Simulation summary

At the r2SCAN+rVV10 on r2SCAN geometries level, (111) cleavage through a layer of substitutional Hf on Al sites in Al (Fm-3m) (3.63 Hf atoms/nm² (1 per 4 primitive surface cells), charge-neutral supercell, cleaved between atomic layers 2.30 Å apart) (remark: not checked against measurements) shows a relaxed work of separation (both faces together) of 2.39 J/m².
According to RPBE on rescaled r2SCAN geometries, cleavage through a sheet of Mg on Cu sites in the (111) plane of Cu (Fm-3m) (4.52 Mg per nm² or 1 per 4 primitive cells of the plane, neutral cell, cut between atomic planes 2.06 Å apart) (remark: not checked against measurements) has a relaxed work of separation (both faces together) of 1.959 J/m².
According to DFT (r2SCAN), cleavage along the (100) plane of cobalt silicide CoSi2 (Fm-3m) (cubic fluorite, opposite faces terminated by Co and Si respectively, layer spacing 1.33 Å at the cleavage plane) (remark: not checked against measurements; r2SCAN probably overstates the clean faces' magnetism) has a relaxed work of separation (both faces together, in the 1×1 cell) of 5.21 J/m², a rigid work of separation (both faces together, unrelaxed) of 5.24 J/m², a peak traction (in rigid separation) of 30.9 GPa, an opening at the peak traction of 0.6 Å and a rigid work of separation per broken bond of 0.77 eV.
At the r2SCAN+rVV10 on rescaled PBEsol geometries level, (0001) cleavage through a layer of substitutional Sc on Co sites in Co (P63/mmc) (4.78 Sc atoms/nm² (1 per 4 primitive surface cells), charge-neutral supercell, cleaved between atomic layers 1.98 Å apart) (remark: not checked against measurements) shows a relaxed work of separation (both faces together) of 4.00 J/m².
At the PBEsol on rescaled r2SCAN geometries level, cleavage along the (001) plane of molybdenum silicide MoSi2 (I4/mmm) (C11b, Si termination on both faces, layer spacing 1.33 Å at the cleavage plane) (remark: not checked against measurements) shows a relaxed work of separation (both faces together, in the 1×1 cell) of 5.27 J/m², a rigid work of separation (both faces together, unrelaxed) of 5.36 J/m² and a peak traction (in rigid separation, estimated at r2SCAN's peak opening) of 36.1 GPa.
At the r2SCAN+rVV10 on r2SCAN geometries level, cleavage along the (111) plane of Ni-Al compound NiAl (Pm-3m) (complementary Ni- and Al-terminated surfaces, initial interplanar distance 0.83 Å at the cleavage plane) (remark: not checked against measurements) shows a relaxed work of separation (both faces together, in the 1×1 cell) of 5.00 J/m², a rigid work of separation (both faces together, unrelaxed) of 5.34 J/m² and a peak traction (in rigid separation, estimated at r2SCAN's peak opening) of 30.6 GPa.
According to DFT (r2SCAN), cleavage along the (101) plane of platinum silicide Pt2Si (I4/mmm) (cut between atomic planes 1.64 Å apart, with Pt outermost on both sides) (remark: not checked against measurements) has a relaxed work of separation (both faces together, in the 1×1 cell) of 2.81 J/m², a rigid work of separation (both faces together, unrelaxed) of 3.29 J/m², a peak traction (in rigid separation) of 24.6 GPa, an opening at the peak traction of 0.45 Å and a rigid work of separation per broken bond of 0.58 eV.
According to r2SCAN+rVV10 on r2SCAN geometries, cleavage on the (100) plane of PtAl2 (Fm-3m) (fluorite-type structure, cut between atomic planes 1.47 Å apart, with Pt outermost on one side and Al on the other) (remark: not checked against measurements) has a relaxed work of separation (both faces together, in the 1×1 cell) of 4.12 J/m², a rigid work of separation (both faces together, unrelaxed) of 4.32 J/m² and a peak traction (in rigid separation, estimated at r2SCAN's peak opening) of 23.8 GPa.
According to rev-vdW-DF2 on rescaled r2SCAN+rVV10 geometries, cleavage on the (10-10) plane of BN (P63/mmc) (layered hexagonal structure, cut between atomic planes 1.44 Å apart, with B and N outermost on both sides) (remark: not checked against measurements) has a relaxed work of separation (both faces together, in the 1×1 cell) of 3.94 J/m², a rigid work of separation (both faces together, unrelaxed) of 12.07 J/m² and a peak traction (in rigid separation, estimated at r2SCAN+rVV10's peak opening) of 91.5 GPa.
According to PBEsol on rescaled r2SCAN geometries, cleavage along the (11-20) plane of aluminum nitride AlN (P63mc) (wurtzite-type, cleavage plane between layers spaced 1.55 Å apart, exposing aluminum and nitrogen on each face) (remark: not checked against measurements) has a relaxed work of separation (both faces together, in the 1×1 cell) of 4.84 J/m², a rigid work of separation (both faces together, unrelaxed) of 5.71 J/m² and a peak traction (in rigid separation, estimated at r2SCAN's peak opening) of 43.3 GPa.
According to PBEsol on rescaled r2SCAN geometries, cleavage along the (211) plane of calcium fluoride CaF2 (Fm-3m) (fluorite structure, cleaved between atomic layers 1.11 Å apart, both surfaces terminated by Ca and F) (remark: not checked against measurements; may depend on the slab's thickness) has a relaxed work of separation (both faces together, in the 1×1 cell) of 1.241 J/m².
According to RPBE on rescaled r2SCAN geometries, cleavage along the (0001) plane of tungsten carbide WC (P-6m2) (isostructural with WC, split between atomic planes initially 1.42 Å apart, exposing C on one face and W on the opposite face) (remark: not checked against measurements) has a relaxed work of separation (both faces together, in the 1×1 cell) of 8.79 J/m², a rigid work of separation (both faces together, unrelaxed) of 10.95 J/m² and a peak traction (in rigid separation, estimated at r2SCAN's peak opening) of 89.5 GPa.
According to RPBE on rescaled r2SCAN geometries, cleavage along the (001) plane of Ti-Al compound TiAl (P4/mmm) (L10, fracture between atomic planes spaced 2.03 Å apart, exposing Ti on one face and Al on the other) (remark: not checked against measurements; may be of another magnetic state) has a relaxed work of separation (both faces together, in the 1×1 cell) of 3.98 J/m², a rigid work of separation (both faces together, unrelaxed) of 4.07 J/m² and a peak traction (in rigid separation, estimated at r2SCAN's peak opening) of 21.2 GPa.
At the RPBE on rescaled r2SCAN geometries level, cleavage along the (101) plane of tungsten silicide WSi2 (I4/mmm) (C11b, Si termination on both faces, layer spacing 0.98 Å at the cleavage plane) (remark: not checked against measurements) shows a relaxed work of separation (both faces together, in the 1×1 cell) of 3.91 J/m², a rigid work of separation (both faces together, unrelaxed) of 4.17 J/m² and a peak traction (in rigid separation, estimated at r2SCAN's peak opening) of 36.8 GPa.
At the PBEsol on rescaled r2SCAN geometries level, cleavage along the (100) plane of tantalum nitride TaN (Fm-3m) (cut between atomic planes 2.20 Å apart, with Ta and N outermost on both sides, reconstructed in a cell of 4.40 × 4.40 Å) (remark: not checked against measurements; may be of another magnetic state; in r2SCAN the structure is unstable, or nearly so, even before it's strained; may depend on the slab's thickness) shows a relaxed work of separation (both faces together, for the lowest structure found in r2SCAN) of 2.38 J/m².
According to PBEsol on rescaled r2SCAN geometries, cleavage through a sheet of Sn on Au sites in the (111) plane of Au (Fm-3m) (3.39 Sn per nm² or 1 per 4 primitive cells of the plane, neutral cell, cut between atomic planes 2.38 Å apart) (remark: not checked against measurements) has a relaxed work of separation (both faces together) of 1.587 J/m².